{"formula": "bare TiN(100) slab", "case": "imidazole adsorbed, 1.16 nm² cell", "xc": "r²SCAN+rVV10", "remark": "its electronic state is in doubt", "minimum N(molecule)–Ti(surface) distance [angstrom]": 2.24, "q_Bader of the adsorbed molecule [e]": -0.01}
{"formula": "non-crystalline TiO2 with 4.1 surface OH groups per square nanometer", "case": "bis(dimethylamino)dimethylsilane adsorbed, 1.46 nm² cell", "xc": "r²SCAN+rVV10", "remark": "one patch of a glass that a learned potential made", "minimum N(molecule)–Ti(surface) distance [angstrom]": 2.36, "percentage elongation of the most stretched Si-N bond of the adsorbate [%]": 4, "q_Bader of the adsorbed molecule [e]": 0.26}